Simulation summary

Formula  Case  Functional  Remark  Result
gaseous Mo(CO)  name: carbonylmolybdenum  G0W0@ωB97X-D3(BJ)//ωB97X-D3(BJ)  not checked against measurements  ionization energy of occupied level 1, counted from the highest, degenerate levels grouped 6.5 eV; ionization energy of occupied level 2, counted from the highest, degenerate levels grouped 7.4 eV; ionization energy of occupied level 3, counted from the highest, degenerate levels grouped 7.9 eV; ionization energy of occupied level 4, counted from the highest, degenerate levels grouped 8.0 eV; ionization energy of occupied level 5, counted from the highest, degenerate levels grouped 8.5 eV; ionization energy of occupied level 6, counted from the highest, degenerate levels grouped 14.0 eV
heavily indium-doped 3C-SiC (F-43m, doping concentration 1.8×10²¹ cm⁻³, 3.7% C-site substitution)  periodic neutral impurities, r2SCAN lattice of the undoped host, spin-orbit coupling neglected  r²SCAN  not checked against measurements  net magnetisation per impurity atom 0.62 μB; μ(In) 0.13 μB; magnetic moment on the atoms neighboring In 0.12 μB
amorphous InGaZnO4 quenched at 3 K/ps  H atom (neighbours Ga at 1.62 Å (which has 3 O), Zn at 1.96 Å (4 O); nearest O at 2.50 and 2.75 Å) at an O vacancy holding one H (charge 0; as H on metal; the missing O was bonded to 1 In, 1 Ga and 2 Zn; nearest metals Ga at 2.0 Å, In at 2.1 Å, Zn at 2.1 Å, Ga at 2.9 Å and Zn at 3.3 Å)  HSE06 on r2SCAN geometries  a learned potential made the glass; this form is never the stable one in HSE06  s-like net spin within the atom's PAW radius 0.008 electrons
the reaction Rh(acac)(CO)2* → Rh(CH3C(O)CHC(CH2)O)(CO)2* + H* on Rh(211) precovered with 5.6 Al per nm²  1.78 nm² cell, acac: acetylacetonate  harmonic transition-state theory on optB88-vdW//rev-vdW-DF2  the same calculation in rev-vdW-DF2 missed its lab check on clean surfaces' barriers; it may split as it lands; may be too fast, as any rise to the separated fragments isn't counted  log10 kf(200 °C) in s⁻¹ 1.1; log10 kf(300 °C) in s⁻¹ 3.1; log10 kf(400 °C) in s⁻¹ 4.5
wurtzite ZnS with Cd on 33.3% of the cation sites  stress-free, one quasi-random Zn32Cd16S48 cell, single domain  LDA  not checked against measurements  elastic constant C11 118 GPa; elastic constant C12 62 GPa; elastic constant C13 52 GPa; elastic constant C33 139 GPa; elastic constant C44 24 GPa
gaseous Bi(SiH3)3  name: tris(silyl)bismuth  binary-encounter-Bethe (BEB) theory on Hartree-Fock orbitals with an ωB97M-V threshold  this method missed its lab check  total electron ionization (EI) cross-section maximum 18.6 Å²
cubic indium oxide  Ga substitutional on In next to a missing In atom (Ga_In–v_In), In sites with 6 O ligands, mean bond length 2.19 Å, and 6 O ligands, mean bond length 2.19 Å, net spin moment 1 μB when the charge is 0 and 0 μB when it is -1  r²SCAN  a lower electronic state was found; the host also self-traps holes; such energies were too low in their lab check  vertical photoluminescence energy for hole capture at charge -1 0.43 eV
a-InGaO (In:Ga = 2:1)  O atom (bonded to 4 In; 3.21 Å from the defect) at interstitial H (charge -1; as a hydroxyl; nearest metals In at 2.4 Å, In at 2.5 Å, In at 2.5 Å, In at 2.9 Å and Ga at 3.2 Å)  LAK on r2SCAN geometries  such values missed their lab check; a learned potential made the glass; it may ionize in a larger cell; metals trap two of the electrons, and in HSE06 such forms are almost never as stable as charge +1; includes a lasting rearrangement of the glass; the sign means little, as η is near 1  ¹⁷O quadrupole coupling constant (C_Q) -2.08 MHz
pristine (-111) facet of monoclinic-phase ZrO2  ordered monolayer of the carboxylic acid C12H22O2 (R-COOH → RCOO* + H*, R = undec-10-enyl, H* on a surface anion)  optB88-vdW on rev-vdW-DF2 geometries  not checked against measurements; a small difference, which magnifies errors  differential reaction energy per molecule from 2.25 to 4.51 molecules/nm² (negative = favorable) -2.8 eV
α-In2Se3-type Al2S2Se monolayer ordered S-Al-S-Al-Se upward  reversed form, fourfold metal above, in the cell of the polar form with fourfold metal below  r2SCAN+rVV10  not checked against measurements  min. Al-S bond length (Al CN 6) 2.35 Å; max. Al-S distance (Al CN = 6) 2.58 Å; Al-S bond length (4-coordinated Al) 2.17 Å; Al-Se bond length (4-coordinated Al) 2.40 Å
a 4-atom Zn cluster on α-cristobalite SiO2(101) with 4.9 F per nm²  unreacted with the surface  PBEsol  the same calculation in r2SCAN+rVV10 missed its lab check; the flat form may be barely stable, or a saddle; the flat form isn't level  energy of the non-flat (heaped or upright) geometry referenced to the flat-lying geometry -0.71 eV
a 6-atom Bi cluster on bare ZrN(100)  lowest form found, unreacted with the surface  PBEsol  the same calculation in r2SCAN+rVV10 missed its lab check; the program warned about an electronic state; the flat form isn't level  dissociation energy for loss of one atom as an isolated adatom -0.20 eV
bare GaN(10-10)  reacted HCOOH (split into CHO2 (on Ga) and H (on N)), coverage 1.01 per nm²  r2SCAN on r2SCAN+rVV10 geometries  other products may be lower  vacuum level (VL) shift due to the adsorbate, referenced to the adsorbate-free surface -0.42 eV
amorphous In-Zn oxide (In:Zn = 1:1)  Zn atom (bonded to 4 O; 3.94 Å from the defect) at an O vacancy (charge +2; the missing O was bonded to 1 In and 3 Zn; nearest metals In at 1.9 Å, Zn at 2.2 Å, Zn at 2.6 Å, Zn at 3.0 Å and Zn at 3.3 Å)  r²SCAN  such values missed their lab check; a learned potential made the glass; includes a lasting rearrangement of the glass; the sign means little, as η is near 1  ⁶⁷Zn quadrupolar coupling constant C_Q 17.7 MHz; EFG asymmetry parameter η 0.96
Ca interstitial in a-LaAlO3  εF = Eg/2, referenced to the VBM  r²SCAN  not checked against measurements; a learned potential made the glass  lowest-energy charge state 2 e
thermal ALD of Ru on Ru(0001) from Ru(hfac)2(CO)2, then O2, then H2  doses: 10 Pa for 2 s then 100 Pa for 10 s then 100 Pa for 10 s, with 5 s purges, hfac: hexafluoroacetylacetonate  a mean-field microkinetic model on optB88-vdW//rev-vdW-DF2 (worse than guessing on published processes)  this model missed its lab check; the model has no sink for the precursor's carbon, so any that stays limits growth; no sign that the precursor is stable  upper temperature limit of the ALD window (scanned from 50 to 400 °C) 400 °C